DFT results

We ran WC on matlockite PbFCl (-3% (001) biaxial strain) and found that its mean electron mass is 0.47 m_e.

When HfTiO4 [Pnc2] (-2.4% biaxial strain in the (001) plane) is calculated with PBE, the mean electron mass is 2.09 m_e.

We ran PBE on GeC2O6 [C222] and found that its mean electron mass is 0.72 m_e.

We ran PBEsol on Pb2SbNbO6 [Amm2] (+1.6% (001) biaxial strain) and found that its mean electron mass is 0.56 m_e.

When K6ZnSe4 [P63mc] (at 0.5 gigapascals) is calculated with PBE, the mean electron mass is 0.28 m_e.

We ran rev-vdW-DF2 on LiOH [P4/nmm] (-2% (001) biaxial strain) (remark: doubtful: the differences between the cells may be largely numerical noise or rounding) and found that its mean electron mass is 0.68 m_e.

When ZnPtF6 [R-3] (-0.5% strain applied along the [11-20] axis) is calculated with WC (remark: doubtful), the mean electron mass is 3.37 m_e.

When SnPbSTe [R3m] is calculated with PBE, the mean electron mass is 0.42 m_e.